Relaxed structures from a DFT study of F on O's site next to Ge on Al's site in Al2O3 (R-3c)

They can include metastable forms and reference structures, such as a clean host or a free molecule. Learned potentials proposed many of the starting structures, and made any amorphous part.

A periodic cell (Al75FGeO113, charge +2), relaxed in r2SCAN:
190
Lattice="4.7594 10.9914 -4.332 7.1392 -9.6175 -4.332 -11.8986 -1.3739 -4.332" pbc="T T T"
O -0.726 -1.486 -11.915
O 1.651 0.113 -11.917
O -0.92 1.372 -11.914
Al -0.002 -0.001 -11.074
Al -0.002 -2.745 -10.583
Al -2.386 1.372 -10.587
Al 2.382 1.373 -10.59
O -3.834 -4.131 -9.755
O 5.491 1.26 -9.752
O -1.658 2.86 -9.753
O -1.656 5.384 -9.753
O -1.642 -5.379 -9.745
O 0.923 -4.114 -9.741
O -1.652 -2.858 -9.747
O 3.109 -2.853 -9.741
O -4.037 -1.265 -9.746
O 0.729 -1.255 -9.74
O 5.488 -1.266 -9.745
O -1.459 0.004 -9.743
O 3.299 0.004 -9.738
O -4.038 1.26 -9.743
O 0.731 1.264 -9.745
O 3.106 2.854 -9.734
O -3.843 4.119 -9.746
O 0.923 4.119 -9.748
Al -0.01 2.748 -8.951
Al -4.758 -5.5 -8.911
Al 0.007 -5.485 -8.895
Al -2.382 -1.376 -8.911
Al 2.38 -1.374 -8.914
Al 7.143 -1.379 -8.909
Al -4.76 2.748 -8.9
Al 4.771 2.75 -8.923
Al -2.379 6.865 -8.902
Al -4.761 -8.246 -8.411
Al -2.381 -4.121 -8.421
Al 2.376 -4.116 -8.418
Al -4.748 0.008 -8.419
Al -0.015 0.003 -8.427
Al 4.781 -0.016 -8.44
Al 9.517 -0.005 -8.413
Al -2.396 4.131 -8.435
Al 2.378 4.13 -8.427
Al -4.759 8.242 -8.41
O -0.923 -9.617 -7.582
O -3.107 -8.356 -7.584
O -5.487 -6.759 -7.587
O -0.73 -6.759 -7.579
O -3.303 -5.5 -7.587
O 1.456 -5.489 -7.575
O -5.49 -4.232 -7.585
O -0.733 -4.233 -7.576
O 4.028 -4.227 -7.579
O -3.109 -2.637 -7.583
O 1.644 -2.621 -7.574
O 6.407 -2.639 -7.584
O -5.68 -1.372 -7.578
O -0.925 -1.368 -7.577
O 3.826 -1.35 -7.559
O 8.598 -1.384 -7.583
O -3.109 -0.112 -7.58
O 1.636 -0.084 -7.551
O 6.416 -0.116 -7.582
O -5.484 1.488 -7.574
O -0.734 1.502 -7.575
O 4.07 1.482 -7.591
O 8.792 1.483 -7.577
O 1.447 2.739 -7.557
O 6.223 2.747 -7.578
O -3.3 2.753 -7.58
O -5.493 4.009 -7.576
O -0.734 4.04 -7.605
O 4.018 3.99 -7.556
O 8.789 4.01 -7.581
O -7.871 5.6 -7.58
O -3.113 5.612 -7.582
O 1.648 5.605 -7.58
O -5.685 6.872 -7.583
O -0.926 6.88 -7.581
O -3.111 8.138 -7.583
Al 2.451 1.385 -6.868
Al -7.14 -6.87 -6.746
Al -2.38 -6.867 -6.743
Al 2.378 -6.866 -6.736
Al -4.752 -2.758 -6.74
Al -0.015 -2.748 -6.743
Al 4.757 -2.747 -6.742
Al 9.521 -2.748 -6.739
Al -7.1 1.421 -6.694
Al -2.396 1.37 -6.743
Al 7.149 1.365 -6.744
Al -4.764 5.499 -6.738
Al -0.001 5.532 -6.746
Al 4.759 5.492 -6.736
Al -2.375 9.618 -6.746
Al 2.382 -9.615 -6.254
Al -4.762 -5.495 -6.26
Al -0.001 -5.492 -6.252
Al 4.751 -5.492 -6.252
Al -2.392 -1.382 -6.264
Al 2.357 -1.392 -6.26
Al 7.151 -1.382 -6.266
Al -4.746 2.762 -6.251
Al -0.086 2.844 -6.344
Al 4.799 2.752 -6.271
Al -2.386 6.87 -6.255
Al 2.383 6.873 -6.259
Al 7.136 6.86 -6.252
Al -7.111 -1.392 -6.219
Al -9.503 2.772 -6.225
O 3.105 -8.13 -5.413
O 0.919 -6.864 -5.41
O 5.68 -6.876 -5.418
O -1.65 -5.61 -5.409
O 3.107 -5.605 -5.412
O 7.874 -5.622 -5.434
O -8.789 -4.009 -5.417
O -4.031 -4.013 -5.417
O 0.729 -4.001 -5.412
O 5.486 -4.012 -5.415
O -6.214 -2.758 -5.413
O -1.457 -2.743 -5.407
O 3.298 -2.735 -5.409
O -8.788 -1.475 -5.438
O -4.035 -1.487 -5.417
O 0.719 -1.462 -5.403
O 5.495 -1.496 -5.425
O -6.41 0.116 -5.412
O -1.663 0.106 -5.413
O 3.073 0.161 -5.397
O -8.601 1.372 -5.43
O -3.836 1.378 -5.412
F 0.768 1.357 -5.444
O 5.667 1.369 -5.41
O -6.405 2.645 -5.408
O -1.651 2.641 -5.418
O 3.038 2.593 -5.408
O -4.031 4.241 -5.412
O 0.718 4.213 -5.422
O 5.477 4.223 -5.404
O -1.457 5.494 -5.417
O 3.298 5.491 -5.416
O 0.733 6.748 -5.413
O 5.485 6.754 -5.413
O 3.109 8.355 -5.414
O 0.92 9.614 -5.414
Al 4.748 -8.241 -4.564
Al -2.385 -4.123 -4.577
Al 2.382 -4.123 -4.572
Al -9.516 0.001 -4.565
Al -4.757 -0.001 -4.569
Al 4.831 -0.042 -4.579
Al -2.388 4.13 -4.569
Al 2.361 4.164 -4.583
Al 4.759 8.239 -4.571
Al -0.106 -0.095 -4.51
Al 2.382 -6.866 -4.088
Al 0.002 -2.784 -4.084
Al 4.76 -2.763 -4.089
Al -4.757 -2.745 -4.091
Al -7.134 1.376 -4.067
Al -2.401 1.383 -4.088
Al -0.019 5.495 -4.088
Al 4.76 5.496 -4.085
Ge 2.493 1.365 -4.007
O -5.487 -1.261 -3.253
O 4.032 -1.241 -3.264
O 1.477 0.02 -3.301
O -0.724 1.24 -3.261
O 1.624 2.8 -3.302
O 3.819 4.1 -3.256
O 1.645 -5.385 -3.246
O -0.925 -4.133 -3.246
O 3.832 -4.121 -3.248
O -3.108 -2.862 -3.248
O 1.651 -2.854 -3.247
O -0.717 -1.28 -3.221
O -3.297 -0.002 -3.247
O -5.484 1.265 -3.246
O 4.086 1.283 -3.235
O -3.11 2.864 -3.247
O -0.922 4.113 -3.25
O 1.644 5.352 -3.248
Al -2.398 -1.383 -2.394
Al 2.4 -1.404 -2.387
Al -0.037 2.738 -2.388
Al -0.031 -0.001 -1.865
O 0.929 -1.365 -1.096
O -1.664 -0.111 -1.074
O 0.733 1.479 -1.096
